1. Sc$_{4}$SSe$_{3}$Te$_{2}$, ultrathin sheet: GGA-PBEsol IP 5.51 eV
2. MgC$_{2}$ (I4/mmm), (001)-oriented surface, 8.4 Å thick film: GGA-PBE IP 6.96 eV
3. Rb2ClI (P4/mmm), (110) surface, 14.6 Å film: r²SCAN IP 5.38 eV
4. Hf$_{2}$SrBaO$_{6}$ (I$\bar{4}$2m), (100)-oriented surface, 11.6 Å thick film: GGA-PBE IP 5.93 eV